Simulation summary

[r²SCAN] BaCl5La (C2/c, monoclinic): computed minimum direct band gap = 4.444 eV
[r²SCAN] Ag2LiS4Sb (I-4, tetragonal): computed minimum direct band gap = 1.160 eV
[evGW@r2SCAN] ordered Ag2ZnSiSe1.5S2.5 (P1, triclinic), +4.5% uniaxial strain along [100]: computed minimum direct band gap = 2.693 eV
[HSEsol] Ag2CdGeSe3Te (Cm, monoclinic), +0.8% biaxial strain in the (010) plane: computed minimum direct band gap = 0.620 eV, strain energy = 0.886 meV per atom, mean biaxial stress (tension positive) = 0.661 GPa